Calculated properties

- bare Co(0001), surface Co atom (bonded to 9 Co, and to 2 C of the adsorbate; 0.2 Å above the adsorbate-free surface's top heavy atom) beside reacted AlEt3 (split into C4H10Al (on Co) and C2H5 (on Co)), coverage 1.19 per nm²: r2SCAN on r2SCAN+rVV10 geometries (remark: other products may be lower) Q$_{Bader}$ of Co (ground state) 0.15 e, QTAIM charge of Co in the presence of the core hole, including the hole's charge 0.03 e, m$_{spin}$ at the Co site (ground state) 1.79 Bohr magnetons, local spin moment of Co in the presence of the core hole 0.46 Bohr magnetons
- bare CoSi2(111), ending in a Si-Co-Si trilayer, surface Co atom (bonded to H and 7 Si; 0.6 Å below the adsorbate-free surface's top heavy atom) beside reacted SiH3(NiPr2) (split into C6H16NSi (on Co and Si) and H (on Co and Si)), coverage 0.91 per nm²: r2SCAN on r2SCAN+rVV10 geometries (remark: other products may be lower) Q$_{Bader}$ of Co (ground state) -0.95 e, QTAIM charge of Co in the presence of the core hole, including the hole's charge -0.68 e